Calculated properties

Crystal; Case; Method; Remark; Force F exerted on the projectile [eV/Å]; Distance r from the incident particle to the nearest Si atom [Å]; Projectile kinetic energy [eV]
rearranged form of amorphous Si3N4 with NH2 and NH; one impact of a neutral 25 eV H atom, incident along the normal, on a line that passes 1.12 Å from N 4.2 Å below the top and 0.41 Å from Si 5.2 Å below the top, slab at 0 K, at the moment of the greatest force on the projectile; r2SCAN molecular dynamics; "one trajectory, not a mean; a learned potential made the glass"; 70.4; 0.78; 6.47